crystal & space group & system & theory & magnetization M [μ_B/atom] \\
\hline
V2NiMg2O8 & Cmce & - & PBE+U & 0.15 \\
Cs2MnS2 & Ibam & +0.75% uniaxial strain along [001] & DFT-PBEsol & 1.00 \\